First-principles data

tetragonal TaFe2Pt (space group P4/mmm, tetragonal); PET-OMat-S (machine-learned potential); bulk modulus: 94 GPa
TiAu5 (space group Cmmm); PET-OMat-S (machine-learned potential); bulk modulus: 131 GPa
orthorhombic Ba2AgAuIn (space group Pmmn, orthorhombic), 2 + 2 superlattice; PET-MAD-S 1.6 (machine-learned potential); bulk modulus: 34 GPa
CdPbZr6 (space group P4/mmm), 1 + 1 superlattice; PET-MAD-S 1.6 (machine-learned potential); bulk modulus: 86 GPa
monoclinic SrCaVO3 (space group P2/c, monoclinic), 2 + 2 superlattice; MACE-MPA-0 (machine-learned potential) (remark: not the ground state); bulk modulus: 118 GPa
orthorhombic MoPdPt (space group Cmmm, orthorhombic), 1 + 1 superlattice; EAM (force field); bulk modulus: 177 GPa
trigonal Ir2In3 (space group P-3m1, trigonal); PBEsol; bulk modulus: 151 GPa
rhombohedral CuAgAl2O4 (space group R-3m, rhombohedral), 1 + 1 superlattice; MACE-MPA-0 (machine-learned potential); bulk modulus: 163 GPa
Bi2TaNbO8 (space group P-1), 2 + 2 superlattice; MACE-MPA-0 (machine-learned potential); bulk modulus: 94 GPa
Al2AsP (space group P-6m2), 1 + 1 superlattice; PET-MAD-S 1.6 (machine-learned potential); bulk modulus: 96 GPa
tetragonal CoSiGe (space group P4/nbm, tetragonal), 2 + 2 superlattice; SevenNet-l3i5 (machine-learned potential); bulk modulus: 143 GPa
cubic LiCoIrSi (space group F-43m, cubic), 1 + 1 superlattice; SevenNet-0 (machine-learned potential); bulk modulus: 185 GPa
rhombohedral BaSrFeRuO6 (space group R-3m, rhombohedral), 2 + 2 superlattice; PET-OMat-S (machine-learned potential); bulk modulus: 146 GPa
rhombohedral CeSnO4 (space group R-3m, rhombohedral), 1 + 1 superlattice; r²SCAN; bulk modulus: 203 GPa
hexagonal RbZnP (space group P63/mmc, hexagonal); r²SCAN; bulk modulus: 41 GPa
USTe (space group P4/nmm); SevenNet-l3i5 (machine-learned potential); bulk modulus: 72 GPa
RuWCo2 (space group P2/m), 4 + 4 superlattice; PET-OMat-S (machine-learned potential); bulk modulus: 250 GPa
ZrTiNi4 (space group Cmmm); MACE-MPA-0 (machine-learned potential); bulk modulus: 137 GPa
MgCu2-type ScAl2; PBEsol; bulk modulus: 93 GPa
CsKTlGaPb2 (space group Pm), 2 + 2 superlattice; PET-OMat-S (machine-learned potential); bulk modulus: 14 GPa
trigonal ordered Cd0.5Hg0.5Te (space group P3m1, trigonal), 2 + 2 superlattice; Stillinger-Weber (force field); bulk modulus: 42 GPa
Hg5ZnSe2Te4 (space group P3m1); Stillinger-Weber (force field); bulk modulus: 48 GPa
SrNiCuGe (space group P63mc); PET-OMat-S (machine-learned potential); bulk modulus: 61 GPa
trigonal HfNbSeSTe2 (space group P3m1, trigonal), 2 + 2 superlattice; r2SCAN+rVV10; bulk modulus: 33 GPa